First-principles data

DFT-r2SCAN run on ScFeAl in Amm2, (100) surface finished: r2SCAN molecular adsorption energy of CH₄ = -0.15 eV
DFT-r2SCAN run on monoclinic Ga2S3 in Cc, (010) surface finished: r2SCAN molecular adsorption energy of CH₄ = -0.12 eV
DFT-r2SCAN run on PrNi₅B₂ in Immm, (103) face finished: r2SCAN molecular adsorption energy of CH₄ = -0.26 eV
DFT-r2SCAN run on SrAuP in P6₃/mmc, (101̄2) face finished: r2SCAN molecular adsorption energy of CH₄ = -0.18 eV
DFT-r2SCAN run on MgNi₃Rh₃P₄ in P6̄m2, (0001) face finished: r2SCAN molecular adsorption energy of CH₄ = -0.18 eV
DFT-r2SCAN run on Th3Ni3Sb4 in I-43d, (110) surface finished: r2SCAN molecular adsorption energy of CH₄ = -0.30 eV
DFT-r2SCAN run on Sr₃AlAs₃ in Cmce, (001) face finished: r2SCAN molecular adsorption energy of CH₄ = -0.16 eV
DFT-r2SCAN run on La₃GeCl₃ in I4₁32, (110) face finished: r2SCAN molecular adsorption energy of CH₄ = -0.23 eV
DFT-r2SCAN run on Ti₅Ru in P4/mmm, (001) face finished: r2SCAN molecular adsorption energy of CH₄ = -0.10 eV
DFT-r2SCAN run on La₄Ti₉Si₄O₃₀ in C2/m, (101̄) face finished: r2SCAN molecular adsorption energy of CH₄ = -0.24 eV
DFT-r2SCAN run on La₄Ga₃Ge in Pmm2, (001) face finished: r2SCAN molecular adsorption energy of CH₄ = -0.14 eV
DFT-r2SCAN run on ScB4 in P4/mbm, (221) surface finished: r2SCAN molecular adsorption energy of CH₄ = -0.19 eV
DFT-r2SCAN run on Sc₆FeTe₂ in P6̄2m, (101̄0) face finished: r2SCAN molecular adsorption energy of CH₄ = -0.13 eV
DFT-r2SCAN run on AgZn2GaSe4 in I-42m, (102) surface finished: r2SCAN molecular adsorption energy of CH₄ = -0.10 eV
DFT-r2SCAN run on In₃GaP₄ in I4̄2m, (102) face finished: r2SCAN molecular adsorption energy of CH₄ = -0.11 eV
DFT-r2SCAN run on Cu2S in P43212, (102) surface finished: r2SCAN molecular adsorption energy of CH₄ = -0.07 eV